SnSeTe (space group P21/m); HSE06+D3(BJ) (remark: doubtful: it includes the strain energy of another functional's geometry); formation energy per atom -0.25 eV per atom
Sc2CoIn8 (space group P4/mmm); r²SCAN+rVV10; density of electronic states g(E) within roughly 0.4 eV on either side of the Fermi level 0.412 states/eV per atom
DyCoAl2 (space group Cmcm); MACE-MPA-0 (machine-learned potential); incompressibility 82 GPa
Ni3GeSi2 (space group Pmm2); DFT-LDA; calculated bandgap 0.00 eV